First-principles data

Within GGA-PBEsol, a substitutional copper impurity at the cobalt site (Cu$_{\mathrm{Co}}$) in tetragonal CoAgAl$_2$ (#119) (1 out of 9) is found to have a lattice parameter a of 3.674 Å, a lattice constant c of 8.115 Å, a mean distance between the dopant and its 12 nearest neighbours of 2.730 Å and a relative change in volume per atom of 0.715 %.

A substitutional rhenium impurity at the molybdenum site (Re$_{\mathrm{Mo}}$) (next to 2 Mo and 6 Ta) in trigonal TaMo$_2$ (#164) (1 out of 24) was studied in r²SCAN, where its lattice parameter a equals 4.511 Å, its lattice constant c equals 5.541 Å, its mean distance between the dopant and its 8 nearest neighbours equals 2.756 Å and its relative change in volume per atom equals -0.180 %.

Au6Ag5Ge (Immm) was studied in r²SCAN, where its lattice parameter a equals 4.139 Å, its lattice parameter b equals 8.167 Å, its lattice constant c equals 12.38 Å, its calculated density equals 14.23 g/cm³, its average nearest-neighbor distance equals 2.881 Å and its shortest interatomic distance equals 2.874 Å.

Within GGA-PBEsol, triclinic Pb$_5$Sn$_2$Se$_6$Te (#1) is found to have a lattice parameter a of 4.318 Å, a lattice parameter b of 7.487 Å and a lattice constant c of 12.94 Å.